Computed values

Crystal & Space group & System & Functional & Remark & E_vac − E_CBM [eV] \\
\hline
(10-10)-oriented cinnabar-type mercuric selenide surface & P3221, trigonal & outermost layer Se, subsurface Hg, from the bulk band edges & DFT-HSE06 & - & 4.48 \\
Ba4PtO6 & R-3c & (01-12) surface, ending in half a plane of Ba over O, from the bulk band edges & DFT-r2SCAN & The ionisation energy lies outside the usual range, so it may be wrong & -1.14 \\
Ga2Te5 (digallium pentatelluride) & I4/m, tetragonal & (1 0 0) face, outermost layer Te, subsurface Te and Ga2Te, from the bulk band edges & r2SCAN+rVV10 & - & 4.57 \\
Sc2CrF8 & C2/m & (221) surface, ending in F (out of ScF) over CrF (out of CrF2) and 2 F, from the bulk band edges & DFT-HSE06 & - & 2.01 \\
MnPS3 (manganese thiophosphate) & C2/m, monoclinic & (0 0 1) face, outermost layer 3 S, subsurface P, from the bulk band edges & r2SCAN+rVV10 & - & 4.19 \\
C12H24Br2FeN24O6 & P-1 & (101) surface, ending in H over HBr (out of HNBr), C, CH, 2 N (out of HN2), 3 N (out of 4 N) and N, from the bulk band edges & DFT-HSE06 & - & 4.06 \\
(0 1 0)-oriented C4H16I4N2O2Pb surface & P21/c, monoclinic & outermost layer H, subsurface HI, from the bulk band edges & DFT-HSE06 & - & 3.29 \\
(0 0 1)-oriented AgCaO4P surface & Cmcm, orthorhombic & outermost layer half a layer of Ca, subsurface O, from the bulk band edges & DFT-r2SCAN & - & 1.89 \\